First-principles data

- YAl5 (P4/mmm, #123): BEEF-vdW E_f -0.13 eV per atom
- Cu2Si (Immm, #71): HSE06 E_f 0.03 eV per atom